DFT results

[r2SCAN] NiSnBi(11-20) surface [R-3m, #166], film 8.5 angstroms in thickness: work function = 4.4 eV
[PBEsol+D3(BJ)] BaCaSn(001) surface [Pnma, #62], film 14.3 angstroms in thickness (remark: doubtful: it includes the strain energy of another functional's geometry): surface energy = 0.9 J/m2